Within r²SCAN-D4//ωB97X-D3(BJ), gaseous IrCp(C2Me2) (name: (2-butyne)(cyclopentadienyl)iridium) (remark: not checked against measurements) is found to have an IE_v of 7.40 eV, an AIE of 7.01 eV, an adiabatic electron affinity (AEA) of -0.01 eV and a vertical detachment energy of the anion of 0.20 eV. gaseous GeH(OH) (name: hydrido(hydroxo)germanium) was studied in CCSD(T)//ωB97X-D3(BJ) (remark: not checked against measurements), where its IE_v equals 9.41 eV, its AIE equals 9.10 eV, its vertical electron affinity equals 0.38 eV, its adiabatic electron affinity (AEA) equals 0.54 eV and its vertical detachment energy of the anion equals 0.62 eV. Within ωB97M-V//ωB97X-D3(BJ), gaseous CrOCl4 (name: tetrachlorooxochromium) (remark: not checked against measurements; the double hybrid and the other functionals disagree; spin-contaminated) is found to have an IE_v of 10.89 eV and an adiabatic ionisation potential (AIP) for forming the rearranged cation of 9.41 eV. Within r²SCAN-D4//ωB97X-D3(BJ), gaseous B(OEt)2 (name: diethoxoboron) (remark: not checked against measurements) is found to have an IE_v of 7.90 eV, an AIE of 5.84 eV, a vertical electron affinity of -0.18 eV, an adiabatic electron affinity (AEA) of 0.30 eV and a vertical detachment energy of the anion of 0.64 eV. Within r²SCAN-D4//ωB97X-D3(BJ), gaseous BOCl (name: chlorooxoboron) (remark: not checked against measurements) is found to have an IE_v of 12.41 eV, an AIE of 12.17 eV, an adiabatic electron affinity (AEA) of 0.33 eV and a vertical detachment energy of the anion of 1.97 eV. Within PBE0-D3(BJ)//ωB97X-D3(BJ), gaseous Pd(allyl)2 (name: bis(allyl)palladium) (remark: not checked against measurements) is found to have an IE_v of 7.61 eV and an AIE of 7.29 eV. gaseous HOBr (name: hypobromous acid) was studied in PBE0-D3(BJ)//ωB97X-D3(BJ) (remark: not checked against measurements), where its IE_v equals 10.56 eV, its AIE equals 10.41 eV, its vertical electron affinity equals 0.30 eV, its adiabatic electron affinity (anion is a weakly bound complex of fragments) equals 1.92 eV and its E(neutral) − E(anion) at the optimised anion geometry (weakly bound fragments) equals 3.97 eV. gaseous MnBr(CO)2 (name: bromodicarbonylmanganese) was studied in B2GP-PLYP-D3(BJ)//ωB97X-D3(BJ) (remark: not checked against measurements; spin-contaminated), where its IE_v equals 7.20 eV, its AIE equals 6.68 eV and its vertical electron affinity equals 0.95 eV. gaseous Ir(PMe3) (name: (trimethylphosphine)iridium) was studied in CCSD(T)//ωB97X-D3(BJ) (remark: not checked against measurements), where its IE_v equals 6.98 eV and its AIE equals 6.83 eV. Within CCSD(T)//ωB97X-D3(BJ), gaseous Ge(SH)3 (name: tris(sulfanyl)germanium) (remark: not checked against measurements) is found to have an IE_v of 7.97 eV, an AIE of 6.98 eV, a vertical electron affinity of 2.10 eV, an adiabatic electron affinity (AEA) of 2.88 eV and a vertical detachment energy of the anion of 3.62 eV. gaseous AlMe2(SiCl3) (name: dimethyl(trichlorosilyl)aluminium) was studied in B2GP-PLYP-D3(BJ)//ωB97X-D3(BJ) (remark: not checked against measurements), where its IE_v equals 9.41 eV, its adiabatic ionisation potential (AIP) for forming the rearranged cation equals 8.33 eV, its vertical electron affinity equals 0.37 eV, its adiabatic electron affinity (AEA) equals 1.06 eV and its vertical detachment energy of the anion equals 1.89 eV. Within ωB97M-V//ωB97X-D3(BJ), gaseous In(CF3)2 (name: bis(trifluoromethyl)indium) (remark: not checked against measurements) is found to have an IE_v of 8.75 eV, an AIE of 7.64 eV, a vertical electron affinity of 2.31 eV, an adiabatic electron affinity (AEA) of 2.96 eV and a vertical detachment energy of the anion of 3.45 eV. gaseous AlMe(O2CH) (name: (formato)(methyl)aluminium) was studied in B2GP-PLYP-D3(BJ)//ωB97X-D3(BJ) (remark: not checked against measurements), where its IE_v equals 7.34 eV, its AIE equals 6.28 eV, its vertical electron affinity equals 0.48 eV, its adiabatic electron affinity including structural rearrangement of the anion equals 1.09 eV and its VDE of the rearranged anion equals 2.03 eV. gaseous RhClBr2 (name: dibromochlororhodium) was studied in PBE0-D3(BJ)//ωB97X-D3(BJ) (remark: not checked against measurements; a ground state's spin is unsure), where its IE_v equals 9.49 eV, its vertical electron affinity equals 3.00 eV and its adiabatic electron affinity (AEA) equals 4.09 eV. Within PBE0-D3(BJ)//ωB97X-D3(BJ), gaseous GeH2(SiH3) (name: dihydrido(silyl)germanium) (remark: not checked against measurements) is found to have an IE_v of 8.21 eV, an AIE of 7.52 eV, a vertical electron affinity of 1.17 eV, an adiabatic electron affinity (AEA) of 1.94 eV and a vertical detachment energy of the anion of 2.58 eV. gaseous FeCl2(CO) (name: carbonyldichloroiron) was studied in ωB97M-V//ωB97X-D3(BJ) (remark: not checked against measurements), where its IE_v equals 9.89 eV, its AIE equals 9.66 eV, its vertical electron affinity equals 1.57 eV, its adiabatic electron affinity (AEA) equals 2.25 eV and its vertical detachment energy of the anion equals 3.04 eV. Within PBE0-D3(BJ)//ωB97X-D3(BJ), gaseous SnF2(OH) (name: difluoro(hydroxo)tin) (remark: not checked against measurements) is found to have an IE_v of 10.39 eV, an AIE of 9.41 eV, a vertical electron affinity of 2.93 eV, an adiabatic electron affinity (AEA) of 3.61 eV and a vertical detachment energy of the anion of 4.15 eV. Within PBE0-D3(BJ)//ωB97X-D3(BJ), gaseous GeCl2(SMe2) (name: dichloro(dimethyl sulfide)germanium) (remark: not checked against measurements) is found to have an IE_v of 8.77 eV, an AIE of 8.25 eV, an adiabatic electron affinity (anion is a weakly bound complex of fragments) of 0.95 eV and an E(neutral) − E(anion) at the optimised anion geometry (weakly bound fragments) of 1.97 eV. gaseous MgMeCl (name: chloro(methyl)magnesium) was studied in B2GP-PLYP-D3(BJ)//ωB97X-D3(BJ) (remark: not checked against measurements), where its IE_v equals 9.91 eV, its AIE equals 9.19 eV, its adiabatic electron affinity (AEA) equals 0.47 eV and its vertical detachment energy of the anion equals 1.06 eV. Within ωB97M-V//ωB97X-D3(BJ), gaseous SnClBr3 (name: tribromochlorotin) (remark: not checked against measurements) is found to have an IE_v of 11.08 eV, an AIE of 10.39 eV, a vertical electron affinity of 1.50 eV, an adiabatic electron affinity (AEA) of 2.56 eV and a vertical detachment energy of the anion of 3.56 eV. Within ωB97M-V//ωB97X-D3(BJ), gaseous Bi(NH2)2 (name: diamidobismuth) (remark: not checked against measurements) is found to have an IE_v of 6.98 eV, an AIE of 6.59 eV, a vertical electron affinity of 0.61 eV, an adiabatic electron affinity (AEA) of 1.15 eV and a vertical detachment energy of the anion of 1.30 eV. Within PBE0-D3(BJ)//ωB97X-D3(BJ), gaseous SeO2Cl2 (name: dichlorodioxoselenium) (remark: not checked against measurements) is found to have an IE_v of 11.86 eV, an AIE of 11.34 eV, a vertical electron affinity of 2.08 eV and a vertical detachment energy of the anion of 4.80 eV. gaseous SiF (name: fluorosilylidyne radical) was studied in CCSD(T)//ωB97X-D3(BJ) (remark: not checked against measurements), where its IE_v equals 7.47 eV, its vertical electron affinity equals 0.76 eV and its vertical detachment energy of the anion equals 0.91 eV. gaseous SiF3(NMe2) (name: (dimethylamino)trifluorosilane) was studied in PBE0-D3(BJ)//ωB97X-D3(BJ) (remark: not checked against measurements), where its IE_v equals 9.41 eV and its AIE equals 8.80 eV. gaseous Ge(vinyl)2 (name: divinylgermanium) was studied in B2GP-PLYP-D3(BJ)//ωB97X-D3(BJ) (remark: not checked against measurements), where its IE_v equals 8.29 eV, its AIE equals 7.80 eV, its vertical electron affinity equals 0.74 eV, its adiabatic electron affinity (AEA) equals 0.90 eV and its vertical detachment energy of the anion equals 0.90 eV. gaseous Hf(NH2)3 (name: triamidohafnium) was studied in B2GP-PLYP-D3(BJ)//ωB97X-D3(BJ) (remark: not checked against measurements), where its IE_v equals 5.90 eV, its AIE equals 5.78 eV, its vertical electron affinity equals 0.23 eV, its adiabatic electron affinity (AEA) equals 0.32 eV and its vertical detachment energy of the anion equals 0.47 eV. gaseous WH2Cl3 (name: trichlorodihydridotungsten) was studied in r²SCAN-D4//ωB97X-D3(BJ) (remark: not checked against measurements; a structure keeps a stray imaginary mode), where its IE_v equals 8.25 eV, its AIE equals 8.07 eV, its vertical electron affinity equals 1.60 eV and its adiabatic electron affinity (AEA) equals 2.15 eV. gaseous Al(NEtMe2) (name: (ethyldimethylamine)aluminium) was studied in CCSD(T)//ωB97X-D3(BJ) (remark: not checked against measurements), where its IE_v equals 4.65 eV and its AIE equals 4.58 eV. gaseous MnI3 (name: manganese triiodide) was studied in PBE0-D3(BJ)//ωB97X-D3(BJ) (remark: not checked against measurements; lacks the spin-orbit correction), where its IE_v equals 8.97 eV. Within B2GP-PLYP-D3(BJ)//ωB97X-D3(BJ), gaseous NHCl2 (name: dichloroamine) is found to have an IE_v of 10.33 eV. Within r²SCAN-D4//ωB97X-D3(BJ), gaseous PO2H (name: hydridodioxophosphorus) (remark: not checked against measurements) is found to have an IE_v of 12.53 eV, an AIE of 12.17 eV, an adiabatic electron affinity (AEA) of 1.34 eV and a vertical detachment energy of the anion of 2.25 eV. gaseous NiHBr (name: bromohydridonickel) was studied in B2GP-PLYP-D3(BJ)//ωB97X-D3(BJ) (remark: not checked against measurements), where its IE_v equals 10.40 eV, its adiabatic ionisation potential (AIP) for forming the rearranged cation equals 7.78 eV, its vertical electron affinity equals 2.84 eV, its adiabatic electron affinity (AEA) equals 3.05 eV and its vertical detachment energy of the anion equals 3.07 eV.